AlCr5Nb6 (Immm, no. 71) | r²SCAN | electrons per atom (filled shells, Nb 4d) 4.3 | band centre from the Fermi level (filled shells, Nb 4d) -2.14 eV | electrons per atom (filled shells, Cr 3d) 5.2 | band centre from the Fermi level (filled shells, Cr 3d) -1.47 eV | electrons per atom (filled shells, Al 3p) 2.3 | band centre from the Fermi level (filled shells, Al 3p) -2.81 eV
Pt3PdGe4 (Pm, no. 6) | r²SCAN | electrons per atom (filled shells, Pd 4d) 9.2 | band centre from the Fermi level (filled shells, Pd 4d) -4.06 eV | electrons per atom (filled shells, Pt 5d) 8.9 | band centre from the Fermi level (filled shells, Pt 5d) -4.33 eV | electrons per atom (filled shells, Ge 4s) 1.5 | band centre from the Fermi level (filled shells, Ge 4s) -9.34 eV
SnPbLi4O6 (C2, no. 5) | r²SCAN | electrons per atom (filled shells, Sn 5p) 0.9 | band centre from the valence band top (filled shells, Sn 5p) -3.20 eV | electrons per atom (filled shells, O 2p) 5.1 | band centre from the valence band top (filled shells, O 2p) -1.59 eV
Ir6Ta7 (R-3m, no. 166) | r²SCAN | electrons per atom (filled shells, Ta 5d) 4.0 | band centre from the Fermi level (filled shells, Ta 5d) -2.64 eV | electrons per atom (filled shells, Ir 5d) 7.8 | band centre from the Fermi level (filled shells, Ir 5d) -3.76 eV
Pd2CaBa3 (C2/m, no. 12) | r²SCAN+rVV10 | electrons per atom (filled shells, Ba 5p) 6.0 | band centre from the Fermi level (filled shells, Ba 5p) -14.20 eV | electrons per atom (filled shells, Pd 4d) 9.7 | band centre from the Fermi level (filled shells, Pd 4d) -3.01 eV
iron(III) tantalate (Cmmm, no. 65) | r²SCAN+U | electrons per atom (filled shells, Fe 3d) 5.6 | band centre from the valence band top (filled shells, Fe 3d) -5.85 eV | electrons per atom (filled shells, Ta 5d) 2.3 | band centre from the valence band top (filled shells, Ta 5d) -4.23 eV | electrons per atom (filled shells, O 2p) 5.0 | band centre from the valence band top (filled shells, O 2p) -2.87 eV
GaIn3O6 (Ia-3, no. 206) | r²SCAN | electrons per atom (filled shells, Ga 4p) 0.8 | band centre from the valence band top (filled shells, Ga 4p) -3.12 eV | electrons per atom (filled shells, O 2p) 4.9 | band centre from the valence band top (filled shells, O 2p) -2.07 eV
bartelkeite (PbFeGe3O7(OH)2·H2O) | r²SCAN+U | electrons per atom (filled shells, Ge 4s) 0.6 | band centre from the valence band top (filled shells, Ge 4s) -9.18 eV | electrons per atom (filled shells, Ge 4p) 1.0 | band centre from the valence band top (filled shells, Ge 4p) -6.11 eV | electrons per atom (filled shells, O 2p) 5.0 | band centre from the valence band top (filled shells, O 2p) -4.46 eV
C25H25BrO5 (P1) | r²SCAN+rVV10 | electrons per atom (filled shells, Br 4p) 5.0 | band centre from the valence band top (filled shells, Br 4p) -2.01 eV
Ru2Sc3Ge3 (Cmcm, no. 63) | r²SCAN | electrons per atom (filled shells, Sc 3d) 1.8 | band centre from the Fermi level (filled shells, Sc 3d) -1.87 eV | electrons per atom (filled shells, Ru 4d) 7.5 | band centre from the Fermi level (filled shells, Ru 4d) -2.36 eV | electrons per atom (filled shells, Ge 4s) 1.4 | band centre from the Fermi level (filled shells, Ge 4s) -9.11 eV
CuCeSrSe2S (Cmcm, no. 63) | r²SCAN+rVV10 | electrons per atom (filled shells, Ce 5d) 1.9 | electrons per atom (filled shells, Ce 4f) 1.3 | band centre from the valence band top (filled shells, Ce 4f) -0.28 eV | electrons per atom (filled shells, Cu 3d) 9.7 | band centre from the valence band top (filled shells, Cu 3d) -2.77 eV | electrons per atom (filled shells, Se 4p) 4.9
SnMnF4 (P-1, no. 2) | r²SCAN+U | electrons per atom (filled shells, Mn 3d) 5.1 | band centre from the valence band top (filled shells, Mn 3d) -1.77 eV | electrons per atom (filled shells, Sn 5s) 1.8 | band centre from the valence band top (filled shells, Sn 5s) -3.76 eV | electrons per atom (filled shells, Sn 5p) 0.8 | band centre from the valence band top (filled shells, Sn 5p) -4.20 eV
Ti3Ni2IrAl3 (P-62m) | r²SCAN | electrons per atom (filled shells, Al 3p) 2.5 | band centre from the Fermi level (filled shells, Al 3p) -3.36 eV
Co9HfMg2 (R-3m, no. 166) | r²SCAN | electrons per atom (filled shells, Hf 5d) 3.2 | band centre from the Fermi level (filled shells, Hf 5d) -2.84 eV | electrons per atom (filled shells, Co 3d) 7.8 | band centre from the Fermi level (filled shells, Co 3d) -2.78 eV
La3Hf2N6 (I4/mmm) | r²SCAN | electrons per atom (filled shells, La 5d) 1.3 | band centre from the Fermi level (filled shells, La 5d) -2.20 eV | electrons per atom (filled shells, La 4f) 0.2 | band centre from the Fermi level (filled shells, La 4f) -1.42 eV | electrons per atom (filled shells, Hf 5d) 2.1 | band centre from the Fermi level (filled shells, Hf 5d) -2.63 eV
Sc2CeK2Se6 (C2/m, no. 12) | r²SCAN+rVV10 | electrons per atom (filled shells, Se 4p) 4.8 | band centre from the valence band top (filled shells, Se 4p) -1.57 eV